{"formula": "Ta3Ti/SiO2", "xc": "r²SCAN with HSE06 band edges", "remark": "a learned potential made the glass; doubtful", "p-type barrier height [eV]": 5.29}
{"formula": "monoclinic La2Si2O7 (001) with a hexagonal SrPd5 (10-10) overlayer", "xc": "r²SCAN+rVV10", "remark": "this method failed a lab check: work of separation", "interface separation energy [J m⁻²]": 1.29}
{"formula": "rhombohedral BaSiF6 (11-20)/tetragonal CuGaS2 (101)", "xc": "r²SCAN+rVV10 with HSE06 band edges", "valence-band offset (BaSiF6 minus CuGaS2) [eV]": -5.10, "conduction-band offset (BaSiF6 minus CuGaS2) [eV]": 3.03}
{"formula": "rhombohedral Bi2GeTe4 (0001) with a cubic Pt (111) overlayer", "xc": "r²SCAN+rVV10", "remark": "this method failed a lab check: work of separation", "interface separation energy [J m⁻²]": 1.58}
{"formula": "P21/c NdS2(100) on I-42d CuInSe2(110)", "xc": "r²SCAN+rVV10", "interface separation energy [J m⁻²]": 0.687, "shortest film–substrate distance [angstrom]": 2.28, "interfacial dipole [eV]": -0.0775}
{"formula": "cubic ZrO2 (111) with a hexagonal Re (0001) overlayer", "xc": "r²SCAN+rVV10", "shortest film–substrate distance [angstrom]": 2.22, "interfacial dipole [eV]": 0.963}
{"formula": "hexagonal SrAs (10-10)/trigonal Te (10-10)", "xc": "r²SCAN+rVV10 with HSE06 band edges", "valence-band offset (SrAs minus Te) [eV]": -0.462, "conduction-band offset (SrAs minus Te) [eV]": -0.302}
{"formula": "junction between In0.1875Al0.3125Ga0.5Sb and In0.9375Ga0.0625As0.875Sb0.125 grown on Al0.875Ga0.125Sb(001)", "xc": "HSE06 + SOC", "conduction-band offset (In0.9375Ga0.0625As0.875Sb0.125 minus In0.1875Al0.3125Ga0.5Sb) [eV]": -1.13, "valence-band offset (In0.1875Al0.3125Ga0.5Sb minus In0.9375Ga0.0625As0.875Sb0.125) [eV]": 0.330, "theoretical band gap of In0.1875Al0.3125Ga0.5Sb [eV]": 0.880, "theoretical band gap of In0.9375Ga0.0625As0.875Sb0.125 [eV]": 0.0807}
{"formula": "cubic TaN (100) with a hexagonal CoSn (10-10) overlayer, coincidence cell 2", "xc": "r²SCAN+rVV10", "interface separation energy [J m⁻²]": 2.24, "shortest film–substrate distance [angstrom]": 1.93, "Φ(CoSn) − Φ(TaN) [eV]": 1.32}
{"formula": "tetragonal TiAl (101)/tetragonal Bi2MgO6 (101)", "xc": "r²SCAN+rVV10 with HSE06 band edges", "remark": "this method failed a lab check: a barrier's change between two metals on one substrate", "n-type barrier height [eV]": -1.11, "p-type barrier height [eV]": 2.18}
{"formula": "P-3m1 SrZn2P2(10-11) on Pm-3m BaSnO3(100)", "xc": "r²SCAN+rVV10", "interface separation energy [J m⁻²]": 1.73, "shortest film–substrate distance [angstrom]": 2.20, "interfacial dipole [eV]": -0.0587}
{"formula": "orthorhombic BaTiO3 (010)/orthorhombic LaRhO3 (001)", "xc": "r²SCAN+rVV10 with HSE06 band edges", "valence-band offset (BaTiO3 minus LaRhO3) [eV]": -1.62, "conduction-band offset (BaTiO3 minus LaRhO3) [eV]": -0.250}
{"formula": "R-3m Bi3Se4(0001) on P63mc ZnS(0001)B [4H polytype], fit 2", "xc": "r²SCAN+rVV10", "remark": "this method failed a lab check: work of separation", "interface separation energy [J m⁻²]": 0.248}
{"formula": "Ru (0001) on BaO (001)", "xc": "r²SCAN+rVV10", "remark": "this method failed a lab check: a work of adhesion's change between two substrates", "work of interfacial separation per unit area [J m⁻²]": 0.950, "work of adhesion Wad (at most 2γ_metal) [J m⁻²]": 0.949, "contact angle (CA) [degrees]": 135}
{"formula": "Au3Co on amorphous SiO2", "xc": "r²SCAN", "remark": "a learned potential made the glass", "metal gate effective work function [eV]": 4.85, "metal work function after separation from the dielectric [eV]": 5.11, "unrelaxed W_sep [J m⁻²]": 0.078}
{"formula": "rhombohedral SrNiF6 (10-10)/cubic KBr (110)", "xc": "r²SCAN+rVV10 with HSE06 band edges", "valence-band offset (SrNiF6 minus KBr) [eV]": -3.15, "conduction-band offset (SrNiF6 minus KBr) [eV]": -4.83}
{"formula": "hexagonal TaB2 (0001)/hexagonal Li3N (10-10)", "xc": "r²SCAN+rVV10 with HSE06 band edges", "remark": "this method failed a lab check: a barrier's change between two metals on one substrate", "n-type barrier height [eV]": 0.345, "p-type barrier height [eV]": 1.66}
{"formula": "cubic Na (100)/orthorhombic SrCaSi (001), coincidence cell 3", "xc": "r²SCAN+rVV10 with HSE06 band edges", "remark": "this method failed a lab check: a barrier's change between two metals on one substrate", "n-type barrier height [eV]": 0.235, "p-type barrier height [eV]": 0.606}
{"formula": "SbI3/MoSi2N4 bilayer", "xc": "r²SCAN+rVV10 with HSE06 band edges", "conduction-band offset (SbI3 minus MoSi2N4) [eV]": -0.452}
{"formula": "WS2/HfNCl bilayer", "xc": "HSE06 with r²SCAN's spin-orbit shift", "theoretical band gap of HfNCl [eV]": 3.37, "theoretical band gap of WS2 [eV]": 2.04}
{"formula": "C2/m In2Ge2O7(110) on R-3 MgPdF6(11-20), fit 2", "xc": "r²SCAN+rVV10 with HSE06 band edges", "valence-band offset (In2Ge2O7 minus MgPdF6) [eV]": 1.86, "conduction-band offset (In2Ge2O7 minus MgPdF6) [eV]": 1.50}
{"formula": "tetragonal Bi2O2Se (112) with an orthorhombic KCuO2 (010) overlayer", "xc": "r²SCAN+rVV10", "interface separation energy [J m⁻²]": 0.529, "shortest film–substrate distance [angstrom]": 2.51, "interfacial dipole [eV]": -2.05}
{"formula": "cubic GaAs (110) with a tetragonal BaHI (001) overlayer", "xc": "r²SCAN+rVV10", "interface separation energy [J m⁻²]": 0.168, "shortest film–substrate distance [angstrom]": 3.69, "interfacial dipole [eV]": -0.145}
{"formula": "Fm-3m YH2(111) on P63/mmc Nb4AlC3(0001)", "xc": "r²SCAN+rVV10", "interface separation energy [J m⁻²]": 2.39, "shortest film–substrate distance [angstrom]": 1.99, "Φ(YH2) − Φ(Nb4AlC3) [eV]": -1.64}